A substitutional Si impurity at the Al site (12-fold site) in Al3Co3Ti2 (space group P4mm, no. 99) (substituted fraction x = 1/12) was studied in HSE, where its density of states N(E) averaged over approximately E_F ± 0.4 eV equals 0.394 states/eV per atom.
Within GGA-PBEsol, GaNiPt (space group P-1, no. 2) is found to have a density of states N(E) averaged over approximately E_F ± 0.4 eV of 0.524 states/eV per atom.